Relaxed structures from a DFT study of interstitial O near the interface of monoclinic ZrO2(001) on amorphous SiO2

They can include metastable forms and reference structures, such as a clean host or a free molecule. Learned potentials proposed many of the starting structures, and made any amorphous part.

A periodic cell (O179Si39Zr50, charge -1, net moment 1 μB), relaxed in r2SCAN:
268
Lattice="11.5549 0 0 0.1303 11.6515 0 0 0 26.6745" pbc="T T T"
O 10.574 1.85 0.113
O 0.519 4.119 0.06
O 2.885 8.707 0.103
O 7.994 8.902 0.105
O 3.451 11.409 0.067
O 1.164 6.804 0.199
O 6.2 4.185 0.312
O 2.767 2.287 0.506
O 9.707 5.353 0.528
O 0.577 9.381 0.499
O 7.481 0.26 0.633
Zr 5.709 11.48 0.682
O 5.462 7.051 0.784
Zr 3.53 6.814 0.986
Zr 10.064 9.072 0.984
Zr 0.777 2.245 1.249
Zr 7.815 4.512 1.243
Zr 9.175 0.777 1.41
Zr 4.755 3.207 1.401
Zr 0.121 5.628 1.591
Zr 2.414 10.176 1.56
Zr 6.856 8.031 1.675
O 1.185 0.312 1.793
O 8.366 2.701 1.823
O 3.634 4.911 1.766
O 5.9 9.794 1.897
O 10.726 7.417 2.029
O 5.491 1.453 2.38
O 10.186 10.769 2.421
O 7.786 6.201 2.477
O 0.896 3.805 2.566
O 3.298 8.43 2.59
O 8.675 8.717 2.736
O 10.887 1.746 2.77
O 6.329 4.031 2.844
O 1.714 6.314 2.82
O 3.889 11.048 2.779
O 3.533 2.859 3.247
O 10.387 5.151 3.239
O 8.174 0.551 3.301
O 1.234 9.806 3.284
O 5.914 7.632 3.515
Zr 7.186 2.306 3.724
Zr 2.628 4.642 3.741
Zr 9.559 7.021 3.745
Zr 0.329 11.649 3.696
Zr 4.866 9.418 3.775
Zr 3.989 1.054 4.046
Zr 8.727 10.379 4.118
Zr 10.929 3.378 4.184
Zr 6.357 5.725 4.192
Zr 1.775 7.995 4.154
O 1.939 0.767 4.442
O 8.917 3.045 4.538
O 4.349 5.408 4.506
O 6.703 10.092 4.486
O 11.312 7.58 4.607
O 5.884 1.32 5.059
O 1.295 3.656 5.138
O 8.265 5.97 5.144
O 10.613 10.632 5.079
O 3.655 8.308 5.189
O 11.234 1.469 5.383
O 6.649 3.798 5.421
O 9.025 8.441 5.412
O 4.405 10.8 5.374
O 2.078 6.111 5.452
O 3.599 2.064 5.935
O 1.354 9.049 5.943
O 10.56 4.426 5.992
O 8.331 11.397 5.954
O 5.987 6.639 6.086
Zr 1.588 1.73 6.348
Zr 6.32 11.033 6.343
Zr 8.529 4.073 6.403
Zr 3.945 6.39 6.435
Zr 10.929 8.665 6.404
Zr 9.965 0.401 6.755
Zr 5.34 2.759 6.754
Zr 0.764 5.087 6.838
Zr 7.748 7.389 6.83
Zr 3.116 9.716 6.786
O 6.77 9.185 7.143
O 2.157 11.526 7.091
O 9.041 2.245 7.18
O 4.399 4.562 7.194
O 11.421 6.903 7.302
O 6.229 1.047 7.689
O 10.945 10.346 7.695
O 1.642 3.367 7.768
O 8.619 5.69 7.812
O 4.013 8.01 7.81
O 0.094 1.271 8.015
O 7.061 3.634 8.039
O 4.812 10.582 7.972
O 2.458 5.938 8.104
O 9.422 8.232 8.093
O 8.861 0.062 8.564
O 4.284 2.439 8.588
O 1.991 9.351 8.55
O 11.214 4.724 8.677
O 6.691 7.074 8.733
Zr 7.96 1.876 8.966
Zr 5.696 8.865 9.006
Zr 1.088 11.189 8.962
Zr 3.337 4.232 9.06
Zr 10.299 6.553 9.16
Zr 4.712 0.588 9.333
Zr 0.152 2.908 9.449
Zr 9.444 9.898 9.419
Zr 7.136 5.238 9.497
Zr 2.492 7.602 9.524
O 2.708 0.233 9.727
O 7.443 9.582 9.784
O 9.706 2.422 9.932
O 5.121 4.912 9.935
O 0.52 7.12 10.017
O 6.613 0.835 10.292
O 11.329 10.195 10.276
O 2.029 3.189 10.387
O 4.43 7.795 10.449
O 9.008 5.404 10.451
O 0.458 0.98 10.641
O 7.386 3.301 10.583
O 5.168 10.299 10.561
O 2.842 5.634 10.727
O 9.757 7.96 10.816
O 4.326 1.602 11.13
O 2.099 8.897 11.169
O 9.025 11.024 11.201
O 11.332 3.883 11.335
Zr 2.316 1.21 11.639
O 6.739 6.156 11.598
Zr 9.269 3.624 11.664
Zr 4.728 5.942 11.746
Zr 7.096 10.53 11.676
Zr 6.149 2.204 11.85
Zr 0.1 8.3 11.823
Zr 10.82 11.611 11.932
Zr 3.866 9.525 11.96
Zr 1.577 4.608 12.153
O 7.553 8.819 12.45
O 2.984 11.199 12.399
Zr 8.45 7.077 12.49
O 5.01 3.858 12.557
O 1.466 6.966 12.72
O 11.047 9.893 12.804
O 7.248 0.667 12.91
O 9.679 1.65 12.874
O 2.589 2.89 12.974
O 7.652 3.075 13.102
O 9.402 4.961 13.143
O 4.03 7.775 13.082
O 5.444 10.592 13.126
O 0.644 0.64 13.283
O 10.544 7.091 13.288
O 3.288 5.468 13.37
O 4.842 1.576 13.678
Si 8.276 1.699 13.708
Si 4.063 3.088 13.679
O 0.444 4.812 13.729
Si 2.741 6.966 13.716
Si 10.627 5.59 14.018
Si 5.088 0.022 14.318
O 1.581 9.945 14.39
O 8.14 6.983 14.463
Si 0.81 11.401 14.625
O 4.006 3.617 15.133
O 2.357 7.553 15.18
O 10.879 11.091 15.248
O 3.936 11.237 15.153
O 8.213 1.634 15.313
O 6.293 0.007 15.375
O 10.392 5.308 15.593
O 9.116 9.12 15.635
Si 1.67 8.94 15.677
O 1.51 0.462 15.836
Si 8.332 7.701 15.889
Si 6.879 1.259 16.241
O 0.143 8.754 16.17
Si 10.456 9.818 16.183
O 5.768 2.372 16.356
Si 2.946 11.326 16.414
O 6.882 7.922 16.536
Si 4.805 3.842 16.565
O 4.178 5.468 16.692
O 6.278 4.552 16.794
O 2.525 9.783 16.785
Si 10.334 5.807 17.128
O 9.172 6.927 17.068
O 0.23 6.42 17.501
O 3.459 0.477 17.64
O 7.299 0.732 17.709
O 3.727 3.184 17.654
O 10.219 10.284 17.7
O 4.651 7.914 17.794
Si 6.201 8.383 17.913
Si 4.112 6.374 17.993
O 6.53 9.948 18.037
O 10.078 4.695 18.318
Si 3.199 1.9 18.416
O 2.62 6.461 18.577
O 1.601 1.936 18.724
Si 7.117 11.233 18.808
Si 1.07 6.528 18.874
O 5.029 5.707 19.167
Si 10.12 10.867 19.194
O 10.902 0.548 19.251
O 6.765 7.69 19.284
O 0.767 7.941 19.566
O 8.547 11.036 19.561
Si 0.462 1.576 19.813
O 3.999 1.829 19.813
Si 10.778 4.44 19.79
O 0.564 5.346 19.858
O 5.954 11.545 19.886
O 11.183 2.92 20.109
Si 6.167 6.399 20.052
O 10.737 9.853 20.292
O 7.37 5.384 20.379
O 1.842 10.155 20.51
Si 0.585 9.117 20.607
Si 4.828 0.823 20.739
O 9.808 4.855 21.021
O 1.196 0.974 21.156
O 5.459 6.784 21.484
O 5.854 1.687 21.638
Si 8.331 5.003 21.613
Si 2.214 11.322 21.589
O 3.816 11.634 21.578
O 5.231 4.184 22.083
O 0.535 8.576 22.141
O 7.766 3.594 22.252
Si 6.265 2.995 22.461
Si 5.051 5.708 22.613
O 8.304 6.211 22.728
O 1.715 10.73 23.052
O 3.562 5.837 23.179
Si 0.764 9.45 23.478
O 6.017 5.895 23.908
O 6.078 2.502 24.005
Si 7.426 6.644 24.034
O 10.895 9.926 24.06
O 7.178 8.217 24.305
O 10.174 0.713 24.412
O 1.703 4.712 24.434
O 11.324 2.998 24.482
O 3.533 1.451 24.648
Si 3.221 5.197 24.633
O 1.366 8.506 24.65
O 8.365 10.467 24.554
O 10.777 5.521 24.814
Si 9.883 10.861 24.875
Si 4.808 2.449 24.976
O 4.139 3.911 25.034
Si 0.318 4.383 25.124
Si 11.168 1.619 25.266
O 8.199 6.065 25.349
Si 7.345 9.469 25.338
O 1.111 1.049 25.703
Si 9.745 6.25 25.822
O 3.449 6.251 25.785
O 6.012 10.264 25.763
Si 2.743 1.087 26.022
O 10.196 7.762 26.058
Si 1.387 8.291 26.246
O 5.233 1.84 26.437
O 10.028 10.856 26.497

A periodic cell (O179Si39Zr50), relaxed in r2SCAN:
268
Lattice="11.5549 0 0 0.1303 11.6515 0 0 0 26.6745" pbc="T T T"
O 0.584 4.104 0.042
O 10.601 1.847 0.101
O 2.915 8.688 0.073
O 8.041 8.884 0.101
O 3.483 11.382 0.068
O 1.21 6.782 0.193
O 6.218 4.164 0.303
O 2.794 2.266 0.496
O 9.77 5.323 0.547
O 0.611 9.364 0.483
O 7.513 0.255 0.607
O 5.51 7.053 0.745
Zr 5.748 11.457 0.658
Zr 3.581 6.803 0.944
Zr 10.1 9.062 0.983
Zr 0.805 2.234 1.242
Zr 7.835 4.506 1.229
Zr 9.201 0.773 1.399
Zr 4.775 3.191 1.395
Zr 2.44 10.155 1.549
Zr 0.163 5.614 1.59
Zr 6.888 8.026 1.671
O 1.214 0.3 1.788
O 8.391 2.698 1.816
O 3.665 4.913 1.76
O 5.934 9.793 1.897
O 10.763 7.41 2.029
O 5.514 1.443 2.377
O 10.208 10.765 2.41
O 7.813 6.195 2.465
O 0.921 3.794 2.557
O 3.323 8.417 2.572
O 8.704 8.71 2.735
O 10.91 1.738 2.762
O 6.355 4.027 2.838
O 1.731 6.303 2.833
O 3.904 11.033 2.787
O 3.55 2.852 3.233
O 10.419 5.149 3.244
O 8.189 0.543 3.284
O 1.252 9.795 3.271
O 5.929 7.621 3.497
Zr 7.209 2.301 3.716
Zr 2.657 4.639 3.735
Zr 9.591 7.016 3.741
Zr 0.356 11.642 3.685
Zr 4.889 9.415 3.77
Zr 4.011 1.049 4.037
Zr 1.798 7.992 4.144
Zr 8.746 10.378 4.108
Zr 10.949 3.375 4.174
Zr 6.38 5.721 4.184
O 1.96 0.764 4.442
O 8.936 3.037 4.542
O 4.373 5.4 4.513
O 6.723 10.081 4.495
O 11.335 7.583 4.612
O 5.902 1.323 5.058
O 1.311 3.662 5.128
O 8.282 5.973 5.138
O 10.627 10.636 5.069
O 3.673 8.312 5.183
O 11.254 1.472 5.377
O 6.669 3.803 5.422
O 9.046 8.444 5.413
O 4.429 10.803 5.379
O 2.102 6.117 5.455
O 3.617 2.083 5.921
O 1.375 9.065 5.934
O 8.346 11.416 5.94
O 10.578 4.433 5.986
O 6.006 6.659 6.077
Zr 1.608 1.743 6.335
Zr 6.34 11.044 6.341
Zr 8.549 4.084 6.396
Zr 3.967 6.402 6.431
Zr 10.949 8.681 6.396
Zr 9.978 0.417 6.74
Zr 5.353 2.768 6.746
Zr 0.776 5.103 6.822
Zr 7.761 7.404 6.822
Zr 3.133 9.728 6.778
O 2.182 11.543 7.099
O 9.066 2.264 7.197
O 4.425 4.579 7.205
O 6.797 9.206 7.162
O 11.432 6.918 7.302
O 6.244 1.065 7.697
O 10.957 10.368 7.684
O 1.651 3.389 7.755
O 8.63 5.709 7.809
O 4.028 8.028 7.812
O 0.108 1.289 8.006
O 7.08 3.649 8.046
O 4.83 10.598 7.986
O 2.474 5.958 8.103
O 9.437 8.251 8.1
O 1.996 9.363 8.543
O 8.86 0.074 8.554
O 4.28 2.445 8.575
O 11.216 4.743 8.67
O 6.696 7.088 8.735
Zr 1.097 11.202 8.948
Zr 7.974 1.892 8.97
Zr 3.346 4.247 9.049
Zr 5.711 8.885 9.014
Zr 10.311 6.573 9.15
Zr 4.727 0.61 9.335
Zr 0.149 2.924 9.424
Zr 9.441 9.922 9.406
Zr 7.148 5.254 9.482
Zr 2.505 7.622 9.513
O 2.724 0.23 9.746
O 7.451 9.591 9.815
O 9.71 2.433 9.962
O 5.138 4.922 9.951
O 0.53 7.153 10.009
O 6.617 0.858 10.314
O 11.321 10.218 10.262
O 2.013 3.212 10.363
O 9.009 5.423 10.45
O 4.436 7.812 10.456
O 0.462 1 10.616
O 7.389 3.324 10.595
O 5.181 10.322 10.589
O 2.855 5.65 10.715
O 9.762 7.973 10.832
O 4.332 1.667 11.121
O 2.108 8.953 11.168
O 9.019 11.08 11.193
O 11.323 3.93 11.324
Zr 2.317 1.233 11.611
O 6.75 6.201 11.626
Zr 9.271 3.679 11.667
Zr 4.742 5.979 11.727
Zr 7.107 10.568 11.692
Zr 0.097 8.343 11.802
Zr 10.678 0.011 11.905
Zr 6.154 2.243 11.855
Zr 3.858 9.568 11.972
Zr 1.543 4.658 12.108
O 3.056 11.267 12.441
Zr 8.461 7.124 12.518
O 7.592 8.87 12.492
O 5.015 3.894 12.599
O 1.47 6.971 12.656
O 11.049 9.944 12.775
O 9.689 1.696 12.907
O 2.54 2.941 12.927
O 7.248 0.724 12.961
O 7.65 3.136 13.117
O 4.014 7.81 13.09
O 0.688 0.664 13.222
O 9.418 5.009 13.176
O 5.504 10.644 13.172
O 10.557 7.148 13.316
O 3.296 5.48 13.373
Si 3.995 3.129 13.633
O 4.749 1.617 13.682
Si 8.284 1.767 13.726
O 0.46 4.859 13.735
Si 2.725 6.974 13.674
Si 10.651 5.644 14.04
Si 5.044 0.083 14.322
O 1.592 9.919 14.329
O 8.142 7.045 14.518
Si 0.841 11.396 14.54
O 3.861 3.558 15.143
O 10.89 11.131 15.13
O 2.304 7.506 15.152
O 3.964 11.108 15.155
O 8.217 1.765 15.35
O 6.137 0.35 15.468
O 10.449 5.391 15.633
Si 1.612 8.902 15.613
O 9.045 9.237 15.685
O 1.547 0.429 15.77
Si 8.342 7.775 15.932
O 11.619 8.747 16.04
Si 10.454 9.893 16.097
Si 6.894 1.499 16.299
Si 2.931 11.234 16.374
O 6.001 2.853 16.491
Si 4.587 3.664 16.57
O 6.914 7.936 16.652
O 4.743 5.247 16.845
O 2.443 9.719 16.757
O 9.21 7.012 17.094
Si 10.375 5.901 17.166
O 3.459 0.359 17.617
O 3.539 3.024 17.614
O 0.239 6.562 17.575
O 4.58 7.876 17.562
O 10.385 10.478 17.584
O 6.314 10.173 17.739
O 7.221 0.918 17.772
Si 6.035 8.587 17.817
Si 4.246 6.325 17.952
O 2.688 6.147 18.269
Si 3.107 1.715 18.444
O 10.128 4.773 18.351
Si 7.055 11.258 18.704
O 1.529 1.673 18.762
Si 1.225 6.47 18.843
Si 10.119 10.751 19.138
O 5.093 5.946 19.277
O 8.5 10.833 19.34
O 6.37 8.251 19.385
O 10.779 0.45 19.544
O 1.246 7.863 19.64
O 4.013 1.754 19.767
Si 10.855 4.449 19.798
O 0.68 5.303 19.826
Si 0.402 1.49 19.919
O 7.724 6.244 19.885
O 5.974 11.481 19.887
O 11.206 2.902 20.046
O 10.779 9.557 20.023
Si 6.186 6.807 20.079
O 7.447 4.906 20.453
Si 0.68 9.054 20.544
O 1.796 10.244 20.494
Si 4.851 0.776 20.736
O 9.959 4.833 21.105
O 1.196 1.014 21.275
O 5.887 1.663 21.596
O 5.66 6.814 21.609
Si 2.214 11.335 21.634
O 3.825 11.624 21.584
Si 8.489 4.824 21.741
O 5.386 4.158 22.103
O 0.544 8.585 22.095
O 7.904 3.417 22.356
Si 6.348 2.913 22.487
Si 5.174 5.667 22.648
O 8.35 6.077 22.778
O 3.655 5.788 23.132
O 1.753 10.687 23.073
Si 0.776 9.416 23.464
O 6.1 2.396 24.005
O 6.072 5.843 23.986
O 10.911 9.906 24.036
Si 7.486 6.583 24.08
O 7.265 8.167 24.3
O 10.207 0.698 24.399
O 1.74 4.717 24.387
O 11.383 2.975 24.468
O 8.394 10.449 24.542
O 3.547 1.407 24.642
Si 3.269 5.168 24.591
O 1.367 8.458 24.627
O 10.813 5.491 24.813
Si 9.912 10.847 24.865
Si 4.823 2.4 24.969
O 4.17 3.869 24.986
Si 0.373 4.365 25.109
Si 11.201 1.602 25.258
Si 7.392 9.435 25.331
O 8.248 6.02 25.402
O 1.134 1.015 25.703
O 3.497 6.219 25.747
Si 9.804 6.22 25.844
O 6.05 10.217 25.753
Si 2.763 1.056 26.024
O 10.244 7.737 26.06
Si 1.412 8.267 26.23
O 5.249 1.814 26.435
O 10.063 10.842 26.484

A periodic cell (O179Si39Zr50), relaxed in r2SCAN:
268
Lattice="11.5549 0 0 0.1303 11.6515 0 0 0 26.6745" pbc="T T T"
O 10.638 1.849 0.11
O 0.588 4.121 0.056
O 2.929 8.71 0.096
O 8.047 8.894 0.094
O 3.516 11.423 0.061
O 1.211 6.807 0.219
O 6.258 4.198 0.313
O 2.837 2.302 0.49
O 9.775 5.355 0.53
O 0.625 9.39 0.501
O 7.541 0.27 0.611
Zr 5.773 11.485 0.655
O 5.498 7.068 0.787
Zr 3.567 6.821 1.012
Zr 10.112 9.08 0.988
Zr 0.84 2.255 1.247
Zr 7.87 4.524 1.248
Zr 9.227 0.79 1.405
Zr 4.807 3.212 1.387
Zr 0.168 5.631 1.597
Zr 2.464 10.187 1.552
Zr 6.895 8.046 1.669
O 1.242 0.325 1.791
O 8.419 2.712 1.826
O 3.693 4.917 1.783
O 5.945 9.815 1.895
O 10.771 7.425 2.036
O 5.534 1.464 2.366
O 10.231 10.783 2.417
O 7.83 6.217 2.476
O 0.938 3.816 2.566
O 3.338 8.445 2.589
O 8.716 8.733 2.734
O 10.937 1.756 2.767
O 6.379 4.042 2.847
O 1.767 6.323 2.823
O 3.923 11.055 2.792
O 3.565 2.86 3.234
O 10.422 5.159 3.242
O 8.209 0.56 3.289
O 1.272 9.817 3.275
O 5.952 7.644 3.513
Zr 0.241 0.006 3.691
Zr 7.226 2.314 3.722
Zr 2.674 4.647 3.739
Zr 9.597 7.035 3.743
Zr 4.907 9.433 3.777
Zr 4.025 1.066 4.04
Zr 1.811 8.011 4.149
Zr 8.761 10.395 4.111
Zr 10.963 3.388 4.181
Zr 6.394 5.739 4.19
O 1.975 0.778 4.449
O 4.388 5.417 4.515
O 6.739 10.107 4.494
O 8.952 3.045 4.554
O 11.348 7.596 4.611
O 5.916 1.337 5.059
O 1.324 3.672 5.136
O 8.297 5.986 5.15
O 10.643 10.649 5.074
O 3.686 8.326 5.188
O 11.268 1.485 5.385
O 6.684 3.814 5.431
O 9.056 8.458 5.41
O 4.442 10.816 5.384
O 2.111 6.127 5.453
O 3.631 2.093 5.926
O 1.386 9.077 5.937
O 8.361 11.43 5.947
O 10.589 4.446 5.991
O 6.018 6.662 6.087
Zr 1.622 1.753 6.342
Zr 6.354 11.056 6.345
Zr 8.562 4.092 6.407
Zr 3.977 6.41 6.431
Zr 10.959 8.693 6.395
Zr 9.991 0.429 6.748
Zr 5.367 2.779 6.752
Zr 0.788 5.112 6.826
Zr 7.774 7.412 6.827
Zr 3.146 9.74 6.78
O 2.192 11.554 7.103
O 9.085 2.278 7.211
O 4.426 4.582 7.2
O 6.8 9.209 7.152
O 11.441 6.926 7.301
O 6.256 1.073 7.701
O 10.966 10.377 7.688
O 1.66 3.397 7.763
O 8.645 5.712 7.828
O 4.035 8.037 7.809
O 0.119 1.297 8.018
O 4.84 10.607 7.987
O 7.09 3.653 8.057
O 2.48 5.966 8.099
O 9.444 8.261 8.088
O 2.006 9.373 8.543
O 8.873 0.087 8.558
O 4.29 2.451 8.582
O 11.225 4.748 8.682
O 6.711 7.096 8.737
Zr 7.985 1.9 8.98
Zr 3.347 4.249 9.045
Zr 5.718 8.891 9.009
Zr 1.109 11.211 8.955
Zr 10.32 6.582 9.145
Zr 4.734 0.615 9.338
Zr 0.154 2.929 9.439
Zr 9.451 9.928 9.403
Zr 7.157 5.263 9.496
Zr 2.511 7.629 9.504
O 2.73 0.24 9.752
O 7.456 9.61 9.797
O 5.141 4.924 9.931
O 9.719 2.432 9.985
O 0.538 7.162 10.001
O 6.624 0.866 10.317
O 11.33 10.232 10.263
O 2.022 3.213 10.376
O 4.44 7.816 10.444
O 9.022 5.455 10.501
O 0.472 1.009 10.635
O 7.403 3.332 10.614
O 5.187 10.324 10.586
O 2.857 5.649 10.706
O 9.775 8.002 10.796
O 4.338 1.657 11.134
O 2.112 8.959 11.162
O 9.017 11.087 11.191
O 11.33 3.923 11.345
Zr 2.324 1.238 11.626
O 6.745 6.191 11.58
Zr 9.28 3.668 11.703
Zr 4.74 5.977 11.706
Zr 7.112 10.562 11.69
Zr 0.107 8.356 11.79
Zr 10.674 0.022 11.909
Zr 6.161 2.239 11.862
Zr 3.863 9.57 11.964
Zr 1.549 4.657 12.117
Zr 8.475 7.096 12.434
O 7.598 8.848 12.447
O 3.039 11.26 12.44
O 5.021 3.894 12.578
O 1.476 6.968 12.636
O 11.033 9.945 12.766
O 9.671 1.686 12.945
O 7.237 0.711 12.976
O 2.55 2.941 12.957
O 7.638 3.126 13.147
O 4.026 7.8 13.062
O 9.454 4.966 13.22
O 5.491 10.638 13.166
O 0.651 0.64 13.26
O 10.554 7.138 13.27
O 3.305 5.473 13.351
Si 4.015 3.147 13.642
Si 2.737 6.967 13.645
O 4.754 1.625 13.699
Si 8.259 1.753 13.76
O 0.484 4.874 13.756
Si 10.675 5.664 14.052
Si 5.016 0.074 14.316
O 1.568 9.882 14.315
O 8.081 6.96 14.401
Si 0.784 11.34 14.556
O 3.961 3.63 15.14
O 2.332 7.48 15.124
O 3.902 11.118 15.113
O 10.842 11.027 15.155
O 8.159 1.729 15.385
O 6.089 0.292 15.491
Si 1.617 8.857 15.591
O 10.522 5.518 15.665
O 9.054 9.049 15.696
O 1.478 0.368 15.8
Si 8.191 7.661 15.833
O 11.635 8.658 16.018
Si 10.434 9.762 16.105
Si 6.851 1.419 16.349
O 6.712 7.981 16.37
Si 2.895 11.194 16.357
O 5.958 2.771 16.608
Si 4.564 3.629 16.628
O 2.438 9.672 16.737
O 4.678 5.193 17.03
O 8.806 6.744 17.046
Si 10.157 5.879 17.205
O 3.428 2.951 17.55
O 4.453 7.831 17.491
O 3.442 0.293 17.602
O 10.334 10.329 17.599
Si 5.978 8.374 17.737
O 7.19 0.749 17.781
O 2.298 6.262 17.799
Si 3.901 6.349 17.882
O 11.306 6.816 17.851
O 6.303 9.941 17.942
O 10.07 4.637 18.293
Si 3.062 1.647 18.415
O 1.492 1.58 18.752
Si 1.029 6.512 18.777
Si 7.041 11.123 18.772
O 6.439 7.636 19.122
Si 10.109 10.643 19.152
O 4.286 6.101 19.437
O 8.497 10.727 19.401
O 10.756 0.361 19.523
O 4.001 1.716 19.713
Si 10.842 4.372 19.734
O 0.683 5.204 19.67
O 1.304 7.784 19.718
O 6.58 5.01 19.756
Si 0.363 1.415 19.905
O 5.974 11.441 19.946
O 11.163 2.826 20.021
Si 5.771 6.437 19.97
O 10.809 9.474 20.041
O 7.883 5.564 20.152
O 1.816 10.2 20.514
Si 0.713 9 20.578
Si 4.834 0.777 20.723
O 10.021 4.829 21.076
O 1.153 0.967 21.271
O 5.845 1.729 21.54
O 5.612 6.766 21.545
Si 8.506 5.007 21.592
Si 2.208 11.316 21.641
O 3.809 11.647 21.591
O 7.755 3.64 22.085
O 5.201 4.192 22.11
O 0.565 8.558 22.134
Si 6.271 3.015 22.392
Si 5.121 5.71 22.671
O 8.41 6.182 22.722
O 1.763 10.681 23.088
O 3.641 5.912 23.228
Si 0.79 9.41 23.487
O 6.138 2.488 23.931
O 6.128 5.856 23.926
Si 7.525 6.632 24.027
O 10.922 9.906 24.047
O 7.262 8.205 24.282
O 10.245 0.705 24.404
O 1.776 4.685 24.416
O 11.371 3.002 24.48
O 8.413 10.474 24.546
O 3.599 1.458 24.63
Si 3.28 5.197 24.647
O 1.386 8.465 24.654
O 10.862 5.534 24.816
Si 4.885 2.45 24.941
Si 9.933 10.86 24.872
O 4.228 3.919 24.996
Si 0.388 4.38 25.12
Si 11.23 1.619 25.263
O 8.289 6.06 25.342
Si 7.405 9.459 25.325
O 1.178 1.061 25.693
O 6.067 10.247 25.748
O 3.484 6.219 25.826
Si 9.828 6.255 25.827
Si 2.811 1.101 26.009
O 10.265 7.77 26.062
Si 1.427 8.288 26.255
O 5.313 1.851 26.404
O 10.079 10.857 26.491
